According to DFT-r2SCAN, tetragonal MnFe2Rh3 (P4/mmm, tetragonal) has a bare plasma frequency ωpl of 4.80 eV, an rms band velocity at the Fermi level of 7.82 ×10⁵ m/s, a ρ0λ product of 20.0 ×10⁻¹⁶ Ω m², a min. plasma freq. of 4.61 eV, a maximum plasma frequency of 4.90 eV and a product of resistivity and electron mean free path along the most favourable axis of 19.0 ×10⁻¹⁶ Ω m².
According to DFT-r2SCAN, cubic MgTiRhIr (F-43m, cubic) has a bare plasma frequency ωpl of 1.70 eV, an rms band velocity at the Fermi level of 4.83 ×10⁵ m/s and a ρ0λ product of 86.7 ×10⁻¹⁶ Ω m².
According to DFT-r2SCAN, Sc4ON (Imma) has a bare plasma frequency ωpl of 2.55 eV, an rms band velocity at the Fermi level of 2.42 ×10⁵ m/s, a ρ0λ product of 21.1 ×10⁻¹⁶ Ω m², a min. plasma freq. of 2.53 eV, a maximum plasma frequency of 2.56 eV and a product of resistivity and electron mean free path along the most favourable axis of 20.7 ×10⁻¹⁶ Ω m².
According to DFT-r2SCAN, tetragonal V15MoFe4 (P4/mmm, tetragonal) has a bare plasma frequency ωpl of 4.32 eV, an rms band velocity at the Fermi level of 3.23 ×10⁵ m/s, a ρ0λ product of 9.98 ×10⁻¹⁶ Ω m², a min. plasma freq. of 3.68 eV, a maximum plasma frequency of 4.61 eV and a product of resistivity and electron mean free path along the most favourable axis of 8.96 ×10⁻¹⁶ Ω m².
At the DFT-r2SCAN level, LuGa3 (Pm-3m) shows a bare plasma frequency ωpl of 7.45 eV, an rms band velocity at the Fermi level of 9.54 ×10⁵ m/s and a ρ0λ product of 9.25 ×10⁻¹⁶ Ω m².
According to DFT-r2SCAN, Pd8Bi (I4/mmm) has a bare plasma frequency ωpl of 4.40 eV, an rms band velocity at the Fermi level of 3.33 ×10⁵ m/s, a ρ0λ product of 10.2 ×10⁻¹⁶ Ω m², a min. plasma freq. of 4.30 eV, a maximum plasma frequency of 4.59 eV and a product of resistivity and electron mean free path along the most favourable axis of 10.1 ×10⁻¹⁶ Ω m².
At the DFT-r2SCAN level, hexagonal LaCo2Si (P63/mmc, hexagonal) shows a bare plasma frequency ωpl of 4.08 eV, an rms band velocity at the Fermi level of 3.88 ×10⁵ m/s, a ρ0λ product of 13.6 ×10⁻¹⁶ Ω m², a min. plasma freq. of 3.64 eV, a maximum plasma frequency of 4.29 eV and a product of resistivity and electron mean free path along the most favourable axis of 12.7 ×10⁻¹⁶ Ω m².
According to DFT-r2SCAN, monoclinic LiCa2RuO6 (P21/c, monoclinic) has a bare plasma frequency ωpl of 1.25 eV, an rms band velocity at the Fermi level of 1.33 ×10⁵ m/s, a ρ0λ product of 45.4 ×10⁻¹⁶ Ω m², a min. plasma freq. of 1.12 eV, a maximum plasma frequency of 1.36 eV and a product of resistivity and electron mean free path along the most favourable axis of 41.0 ×10⁻¹⁶ Ω m².